First-principles data

## MoSiAs (space group P4/nmm), on the lattice of TaSiAs
GGA-PBEsol results
mean distance to the closest neighbouring atom: 2.579 Å
⟨d⟩ from the Mo site to its 9 NNs: 2.672 Å

## rock salt LiCl, +3% equibiaxial strain in (110), other strain components zero
r2SCAN meta-GGA results
mean distance to the closest neighbouring atom: 2.584 Å
minimum first-shell coordination distance d_min of Cl: 2.584 Å
first-shell Cl bond distance (max.): 2.622 Å

## titanium zirconium vanadium carbide (TiZrVC2) (space group R3m), in the TiTaVC2 lattice
GGA-PBEsol results
mean distance to the closest neighbouring atom: 2.080 Å
⟨d⟩ from the Zr site to its 3 NNs: 2.176 Å

## zirconium ruthenium platinum silicide (ZrRuPtSi2) (space group I-4m2), in the ZrRuNiSi2 lattice
r2SCAN meta-GGA results
mean distance to the closest neighbouring atom: 2.421 Å
⟨d⟩ from the Pt site to its 4 NNs: 2.342 Å

## cubic Na2S, +2% equibiaxial strain in (001), other strain components zero
GGA-PBEsol results
mean distance to the closest neighbouring atom: 2.851 Å
minimum first-shell coordination distance d_min of S: 2.851 Å
first-shell S bond distance (max.): 2.851 Å

## Ga2PAs (space group P3m1), on the lattice of Al2PAs
GGA-PBEsol results
mean distance to the closest neighbouring atom: 2.393 Å
⟨d⟩ from the Ga site to its 4 NNs: 2.414 Å

## titanium carbide (TiC) (space group Fm-3m), in the ZrC lattice
GGA-PBEsol results
mean distance to the closest neighbouring atom: 2.334 Å
⟨d⟩ from the Ti site to its 6 NNs: 2.334 Å

## GaAlO3 (space group R3m), +1% biaxial strain in the (0001) plane, other dimensions held
PBE+D3(BJ) results
mean distance to the closest neighbouring atom: 1.869 Å
minimum first-shell coordination distance d_min of Ga: 1.846 Å
first-shell Ga bond distance (max.): 1.849 Å

## ordered Sc0.5Ga0.5N (space group P-4m2), in the ScAlN2 lattice
GGA-PBEsol results
mean distance to the closest neighbouring atom: 1.977 Å
⟨d⟩ from the Ga site to its 4 NNs: 1.955 Å

## ZnCO3 (space group R-3c), on the lattice of CdCO3
GGA-PBEsol results
mean distance to the closest neighbouring atom: 1.505 Å
⟨d⟩ from the Zn site to its 6 NNs: 2.289 Å

## ordered AlP0.5Sb0.5 (space group R3m), in the Al2PAs lattice
GGA-PBEsol results
mean distance to the closest neighbouring atom: 2.353 Å
⟨d⟩ from the Sb site to its 4 NNs: 2.512 Å

## indium gallium nitride (In2GaN3) (space group P-3m1), +3% equibiaxial strain in (0001), other strain components zero
GGA-PBEsol results
mean distance to the closest neighbouring atom: 2.278 Å
minimum first-shell coordination distance d_min of Ga: 2.225 Å
first-shell Ga bond distance (max.): 2.225 Å

## calcium fluoride (CaF2) (space group Fm-3m), +2% equibiaxial strain in (111), other strain components zero
GGA-PBEsol results
mean distance to the closest neighbouring atom: 2.357 Å
minimum first-shell coordination distance d_min of Ca: 2.357 Å
first-shell Ca bond distance (max.): 2.389 Å

## magnesium lead selenide (Mg3PbSe4) (space group P-43m), in the Mg3HgSe4 lattice
GGA-PBEsol results
mean distance to the closest neighbouring atom: 2.561 Å
⟨d⟩ from the Pb site to its 4 NNs: 2.832 Å

## RuZr3N4 (space group I4/mmm), on the lattice of HfZr3N4
GGA-PBEsol results
mean distance to the closest neighbouring atom: 2.260 Å
⟨d⟩ from the Ru site to its 6 NNs: 2.279 Å

## zinc blende InP, +1.5% equibiaxial strain in (111), other strain components zero
GGA-PBEsol results
mean distance to the closest neighbouring atom: 2.563 Å
minimum first-shell coordination distance d_min of In: 2.563 Å
first-shell In bond distance (max.): 2.575 Å